Formula	Space group	Method	Remark	Result
TiRuO$_{4}$	P2$_{1}$/c	r²SCAN+U	-	net magnetization 0.00 μB per atom
La2UO6	Immm	DFT-r2SCAN	-	mass density 7.99 g cm⁻³; formation energy ΔE$_{cp}$ relative to the most competing phases -63 meV atom⁻¹; crystal binding energy relative to isolated atoms 7.05 eV per atom
Ta$_{3}$Cr$_{3}$SiP$_{2}$	P$\bar{6}$2m	DFT-r2SCAN	-	V/N 13.3 Å^3/atom
NaBeAs	P6$_{3}$/mmc	HSEsol	-	calculated band gap 1.93 eV
K2PbSnTe4	I-42m	DFT-HSE06	-	calculated band gap 0.98 eV
FeCoPt2	P4/mmm	DFT-r2SCAN	-	V/N 13.7 Å^3/atom
RbCr$_{3}$O$_{8}$	P$\bar{3}$m1	DFT-r2SCAN	-	net magnetization 0.00 μB per atom
K5Mo11O31	P2	r²SCAN+U	the magnetic order is undecided	net magnetization 0.15 μB per atom
RbMgI$_{3}$ (rubidium magnesium triiodide)	Pnma	DFT-HSE06	-	calculated band gap 4.25 eV
NO$_{3}$Cl (chlorine nitrate)	Pc	rev-vdW-DF2	-	calculated minimum direct energy gap 3.07 eV
Mn$_{2}$CoH$_{5}$	I4mm	r²SCAN+rVV10	-	V/N 7.3 Å^3/atom
Er$_{3}$Pd$_{7}$P$_{4}$	C2/m	DFT-r2SCAN	-	V/N 16.3 Å^3/atom